First-principles data

α-quartz O$_{2}$Si, Ag interstitial (Ag$_{i}$), charge state +1
functional: DFT (r2SCAN)
O Bader charge (one atom, 3.3 Å from the defect center): -1.61 e
O Bader charge (one atom, 3.5 Å from the defect center): -1.61 e